{"compound": "Rh", "space_group": "No. 225", "system": "freestanding 0.76 nm (100) film, 4 atomic layers", "method": "RPBE on rescaled r²SCAN geometries", "remark": "functionals differ widely on its moments", "density of states at the Fermi level [states/(eV atom)]": 2.03}
{"compound": "RuAl", "space_group": "Pm-3m", "system": "free-standing 0.58 nm diameter [100] nanowire, 6 atoms per repeat, as Al3Ru3", "method": "PBEsol on rescaled r²SCAN geometries", "density of states at the Fermi level [states/(eV atom)]": 1.24}
{"compound": "IrAl", "space_group": "Pm-3m", "system": "free-standing 1.17 nm diameter [100] nanowire, 24 atoms per repeat, as Al12Ir12", "method": "RPBE on rescaled r²SCAN geometries", "density of states at the Fermi level [states/(eV atom)]": 0.356}
{"compound": "Mo", "space_group": "No. 229", "system": "freestanding 0.22 nm (110) film, 1 atomic layer", "method": "PBEsol on rescaled r²SCAN geometries", "remark": "the relaxation wasn't fully converged; functionals differ widely on its moments", "density of states at the Fermi level [states/(eV atom)]": 2.09}
{"compound": "OsSi", "space_group": "Pm-3m", "system": "randomly placed Si vacancies, 6.1 per 100 lattice sites, or 12% of the Si sites", "method": "DFT (PBEsol)", "density of states at the Fermi level [states/(eV atom)]": 0.47}
{"compound": "W", "space_group": "No. 229", "system": "freestanding 0.67 nm (110) film, 3 atomic layers", "method": "RPBE on rescaled r²SCAN geometries", "density of states at the Fermi level [states/(eV atom)]": 0.899}
{"compound": "TaN", "space_group": "No. 225", "system": "randomly distributed substitutional O on N sites, 5.8 per 100 lattice sites, or 12% of the N sites", "method": "DFT (PBEsol)", "remark": "the perfect host distorts too; many defects may have changed form on relaxing; a cell changed shape, which a film might not allow; not fully relaxed", "density of states at the Fermi level [states/(eV atom)]": 0.31}
{"compound": "MoSi2", "space_group": "No. 139", "system": "O atoms randomly occupying interstitial sites, 3.2 per 100 lattice sites", "method": "DFT (PBEsol)", "density of states at the Fermi level [states/(eV atom)]": 0.089}
{"compound": "Au", "space_group": "No. 225", "system": "freestanding nanowire (growth direction [110], diameter 1.33 nm), 23 atoms per repeat", "method": "PBEsol on rescaled r²SCAN geometries", "density of states at the Fermi level [states/(eV atom)]": 0.281}
{"compound": "VSi2", "space_group": "No. 180", "system": "vacancies created by randomly removing Si atoms, 5.8 per 100 lattice sites, or 9% of the Si sites", "method": "r²SCAN on PBEsol geometries", "density of states at the Fermi level [states/(eV atom)]": 0.48}
{"compound": "Ir", "space_group": "No. 225", "system": "freestanding 3.11 nm (111) film, 14 atomic layers, with 7.8 O atoms/nm² adsorbed in an ordered layer on the top face", "method": "RPBE on rescaled r²SCAN geometries", "DOS(EF) normalised by the number of atoms in the conductor [states/(eV atom)]": 1.05}
{"compound": "Os", "space_group": "No. 194", "system": "freestanding nanowire (growth direction [0001], diameter 0.64 nm), 10 atoms per repeat", "method": "RPBE on rescaled r²SCAN geometries", "remark": "functionals differ widely on its moments", "density of states at the Fermi level [states/(eV atom)]": 1.01}
{"compound": "Pt", "space_group": "No. 225", "system": "freestanding 0.68 nm (111) film, 3 atomic layers", "method": "r²SCAN on rescaled PBEsol geometries", "density of states at the Fermi level [states/(eV atom)]": 2.29}
{"compound": "TaP", "space_group": "No. 109", "system": "freestanding 0.43 nm (112) film, 4 atomic layers, unlike faces with the top one Ta-terminated", "method": "DFT (r2SCAN)", "broadened density of states at the Fermi level (EF in the band gap) [states/(eV atom)]": 0.0405}
{"compound": "Ta", "space_group": "No. 229", "system": "freestanding nanowire (growth direction [100], diameter 1.06 nm), 16 atoms per repeat", "method": "DFT (r2SCAN)", "remark": "magnetic here, unlike the bulk, perhaps spuriously; another spin state competes", "density of states at the Fermi level [states/(eV atom)]": 0.858}
{"compound": "NiAl", "space_group": "No. 221", "system": "freestanding 1.82 nm (110) film, 9 atomic layers, with 8.6 O atoms/nm² adsorbed in an ordered layer on the top face", "method": "RPBE on rescaled r²SCAN geometries", "DOS(EF) normalised by the number of atoms in the conductor [states/(eV atom)]": 0.464}
{"compound": "CoSi2", "space_group": "No. 225", "system": "freestanding nanowire (growth direction [100], diameter 1.04 nm), 36 atoms per repeat, as Co12Si24", "method": "DFT (r2SCAN)", "remark": "magnetic here, unlike the bulk, perhaps spuriously", "density of states at the Fermi level [states/(eV atom)]": 0.214}
{"compound": "CoSi", "space_group": "No. 198", "system": "vacancies created by randomly removing Co atoms, 12.0 per 100 lattice sites, or 24% of the Co sites", "method": "LDA on PBEsol geometries", "density of states at the Fermi level [states/(eV atom)]": 0.35}
{"compound": "CuAl2", "space_group": "No. 140", "system": "freestanding 0.99 nm (110) film, 9 atomic layers, both faces Al-terminated and cut 1.35 Å above the next Al layer, with 4.9 F atoms/nm² adsorbed in an ordered layer on the top face", "method": "DFT (r2SCAN)", "DOS(EF) normalised by the number of atoms in the conductor [states/(eV atom)]": 0.323}
{"compound": "Cu", "space_group": "No. 225", "system": "freestanding 1.07 nm (100) film, 6 atomic layers, with 7.8 O atoms/nm² adsorbed in an ordered layer on the top face", "method": "RPBE on rescaled r²SCAN geometries", "DOS(EF) normalised by the number of atoms in the conductor [states/(eV atom)]": 0.334}
{"compound": "HfN", "space_group": "No. 225", "system": "randomly distributed substitutional Si on Hf sites, 12.0 per 100 lattice sites, or 24% of the Hf sites", "method": "DFT (PBEsol)", "remark": "the lattice partly rebuilt itself on relaxing; not fully relaxed", "density of states at the Fermi level [states/(eV atom)]": 0.26}
{"compound": "Al3Sc", "space_group": "No. 221", "system": "freestanding 0.71 nm (111) film, 3 atomic layers, with 3.5 Cl atoms/nm² adsorbed in an ordered layer on the top face", "method": "PBEsol on rescaled r²SCAN geometries", "DOS(EF) normalised by the number of atoms in the conductor [states/(eV atom)]": 0.527}
{"compound": "NiSi", "space_group": "No. 62", "system": "randomly distributed substitutional Ge on Si sites, 12.0 per 100 lattice sites, or 24% of the Si sites", "method": "DFT (PBEsol)", "density of states at the Fermi level [states/(eV atom)]": 0.28}
{"compound": "TiSi", "space_group": "No. 62", "system": "freestanding 1.3 nm (100) film, 16 atomic layers, both faces Ti-terminated and cut 0.86 Å above the next Si layer", "method": "DFT (r2SCAN)", "density of states at the Fermi level [states/(eV atom)]": 0.280}
{"compound": "Ru", "space_group": "No. 194", "system": "randomly distributed substitutional P on Ru sites, 6.2 per 100 lattice sites", "method": "r²SCAN on PBEsol geometries", "density of states at the Fermi level [states/(eV atom)]": 0.77}
{"compound": "RhAl", "space_group": "No. 221", "system": "freestanding nanowire (growth direction [110], diameter 0.49 nm), 6 atoms per repeat, as Al3Rh3", "method": "PBEsol + non-self-consistent spin-orbit coupling on rescaled r²SCAN geometries", "broadened density of states at the Fermi level (EF in the band gap) [states/(eV atom)]": 0.0669}